DFT results

With DFT-PBEsol, we obtain for chalcopyrite LiInSe2 a hole mass (harmonic mean over directions) of 0.421 m_e.

With PBE+D4, we obtain for Sr2AlSbO6 (space group Fm-3m) (at 15 GPa) (remark: doubtful) a hole mass (harmonic mean over directions) of 0.893 m_e.

Calculations on ordered Ba0.5Sr0.5TiO3 (space group P4/mmm) (uniaxial strain ε = -1% along [001]) with r2SCAN+D3(BJ) (remark: doubtful) yield a hole mass (harmonic mean over directions) of 1.177 m_e.

Calculations on ordered Mg0.5Cd0.5S (space group R3m) ((0001)-plane biaxial strain: -1%) with RPBE yield a hole mass (harmonic mean over directions) of 0.503 m_e, an energy relative to the unstrained cell of 1.541 meV/atom and a mean in-plane stress, positive in tension of -0.936 GPa.

With r2SCAN+D3(BJ), we obtain for Se5Te (space group C2) ((010)-plane biaxial strain: +3%) a hole mass (harmonic mean over directions) of 0.280 m_e.

With DFT-PBEsol, we obtain for RbLaSn2O6 (space group P4/mmm) (+0.75% biaxial strain in the (100) plane) (remark: doubtful) a hole mass (harmonic mean over directions) of 2.801 m_e.

With r2SCAN+D3(BJ), we obtain for BiCl3 (space group P63/m) a hole mass (harmonic mean over directions) of 1.898 m_e.

With DFT-PBE, we obtain for Ga2Al3P3As2 (space group R3m) (+1.5% biaxial strain in the (0001) plane, other dimensions held) a hole mass (harmonic mean over directions) of 0.215 m_e, an energy relative to the unstrained cell of 5.326 meV/atom and a mean in-plane stress, positive in tension of 2.599 GPa.

With DFT (LDA), we obtain for ZrCl4 (space group P2/c) (remark: doubtful) a hole mass (harmonic mean over directions) of 1.361 m_e.

Calculations on ordered Hf0.5Ti0.5O2 (space group Pnc2) ((001)-plane biaxial strain: -1.2%) with DFT-PBE yield a hole mass (harmonic mean over directions) of 1.417 m_e, an energy relative to the unstrained cell of 3.662 meV/atom and a mean in-plane stress, positive in tension of -3.999 GPa.

Calculations on TiSi4C5 (space group Imm2) with DFT (r2SCAN) (remark: doubtful) yield a hole mass (harmonic mean over directions) of 0.867 m_e.

With DFT (r2SCAN), we obtain for ordered Hf0.5Zr0.5GeO4 (space group I-4) (remark: doubtful) a hole mass (harmonic mean over directions) of 1.438 m_e.

With PBE+D3(BJ), we obtain for ordered MoSe0.25S1.75 (space group Cm) a hole mass (harmonic mean over directions) of 0.740 m_e.

With r2SCAN+D3(BJ), we obtain for GeS2 (space group Ibam) a hole mass (harmonic mean over directions) of 1.844 m_e.

Calculations on PbTeO3 (space group P2_1/m) (uniaxial strain ε = +1% along [010]) with r2SCAN+rVV10 yield a hole mass (harmonic mean over directions) of 2.917 m_e, an energy relative to the unstrained cell of 0.314 meV/atom and a uniaxial stress, positive in tension of 0.643 GPa.

Calculations on LaLuO3 (space group P21/m) with DFT-PBE (remark: doubtful) yield a hole mass (harmonic mean over directions) of 4.535 m_e.

Calculations on GeSi2N4 (space group Cc) ((001)-plane biaxial strain: -2.25%) with DFT-PBEsol (remark: doubtful) yield a hole mass (harmonic mean over directions) of 1.264 m_e.

Calculations on ordered KCl0.75Br0.25 (space group R-3m) ((0001)-plane biaxial strain: +2%) with PBE+D3 yield a hole mass (harmonic mean over directions) of 2.541 m_e, an energy relative to the unstrained cell of 1.951 meV/atom and a mean in-plane stress, positive in tension of 0.454 GPa.

With DFT-PBEsol, we obtain for ordered Ga0.125Al0.875N (space group Cm) (at a pressure of 7.5 GPa) a hole mass (harmonic mean over directions) of 0.692 m_e.

Calculations on otavite (CdCO3) (space group R-3c) ((0001)-plane biaxial strain: +1.5%) with RPBE yield a hole mass (harmonic mean over directions) of 2.012 m_e, an energy relative to the unstrained cell of 2.483 meV/atom and a mean in-plane stress, positive in tension of 2.087 GPa.

Calculations on MgZnSiO4 (space group C2/m) (-3% uniaxial strain along [010], other dimensions held) with DFT (r2SCAN) (remark: doubtful) yield a hole mass (harmonic mean over directions) of 1.587 m_e.

With AM05, we obtain for TiSiC2 (space group P3m1) (remark: doubtful) a hole mass (harmonic mean over directions) of 0.709 m_e.

Calculations on HfPtS4 (space group P2/m) (-0.8% biaxial strain in the (001) plane) with PBE+D3(BJ) (remark: doubtful) yield a hole mass (harmonic mean over directions) of 0.582 m_e.

With DFT (r2SCAN), we obtain for KLaSn2O6 (space group P4/mmm) (remark: doubtful) a hole mass (harmonic mean over directions) of 1.953 m_e.